Computed values

Formula  Symmetry  Case  Functional  Remark  Result
zinc-blende indium monophosphide  -  V_P, net charge +1 e  r2SCAN  a lower structure may have been missed; this charge state may not be the stable one  distance of the 2 nearest-neighbour In atoms from the vacant lattice site 2.16 Å; d(vac–In) for the 3rd–4th nearest In atoms 2.93 Å
rhombohedral IGZO  R3m  V_O, ordered model, O site with 1 Ga and 3 In neighbors, q = 0  r2SCAN  a lower structure may have been missed; this charge state may not be the stable one  distance of the 3 nearest-neighbour In atoms from the vacant lattice site 2.14 Å; minimum vacancy-to-gallium distance d<sub>min</sub> 2.20 Å